First-principles data

Within optB88-vdW, hexagonal TaMoN2 [P63/mmc, no. 194] is found to have a cell volume per atom of 10.5 Å³ per atom.

Within SevenNet-0 (machine-learned potential), tetragonal FePt2Ni [P4/mmm, no. 123] (ε_[001] = +1%, uniaxial) is found to have a cell volume per atom of 13.6 Å³ per atom.

Within DFT (LDA), tetragonal ScInAl2N4 [I-4, no. 82] is found to have a cell volume per atom of 12.1 Å³ per atom.

gamma′-Fe4C (ε_[110] = +1.6%, uniaxial) was studied in DFT-PBE, where its cell volume per atom equals 10.7 Å³ per atom.

orthorhombic ordered Sn0.5Si0.5 [Pmma, no. 51] was studied in GFN1-xTB (tight binding), where its cell volume per atom equals 26.9 Å³ per atom.

trigonal Pb3SeTe2 [P-3m1, no. 164] was studied in CHGNet 0.3.0 (machine-learned potential), where its cell volume per atom equals 33.7 Å³ per atom.

Within DFT-r2SCAN, tetragonal Re3Mn3In2C2 [P-4m2, no. 115] (remark: not the ground state; doubtful) is found to have a cell volume per atom of 13.9 Å³ per atom.

Within rVV10, half-Heusler NbRuSb [F-43m] is found to have a cell volume per atom of 20.4 Å³ per atom.

Within PET-OMat-S (machine-learned potential), rhombohedral Bi2RuFeO6 [R3, no. 146] (under biaxial strain of -2% in the (0001) plane) is found to have a cell volume per atom of 13.1 Å³ per atom.

monoclinic ordered Ge0.25Si0.75O2 [C2/m, no. 12] (under biaxial strain of +0.5% in the (100) plane) was studied in CHGNet 0.3.0 (machine-learned potential), where its cell volume per atom equals 8.5 Å³ per atom.

Within MACE-MPA-0 (machine-learned potential), trigonal LaYO3 [P-3m1, no. 164] (under biaxial strain of +1.2% in the (0001) plane) is found to have a cell volume per atom of 15.3 Å³ per atom.

tetragonal Pb2SnSe3 [I4/mmm, no. 139] (at 1 GPa) was studied in DFT-PBEsol, where its cell volume per atom equals 27.2 Å³ per atom.